First-principles data

At the DFT (r2SCAN) level, Nb6As7 (P-6m2) shows a shear elastic modulus of 79 GPa and a Young's modulus of 201 GPa.

At the r²SCAN+rVV10 level, KTaW2Te3 (P2_1/m) shows a formation energy of -0.42 eV/atom.

At the a hydrogen-like model (on r²SCAN+rVV10's band mass) level, a H interstitial defect (H_i) in PbCd7Be8Te16 (P-4) (remark: a hydrogen-like estimate) shows an acceptor ionization energy ΔE_A from the valence band edge of 0.05 eV and an ionisation energy of the defect's deepest level with respect to the closer band edge of 0.05 eV.

At the DFT (r2SCAN) level, CaTiN2 (Cmc21) shows a magnetization M of 0.00 μB per atom.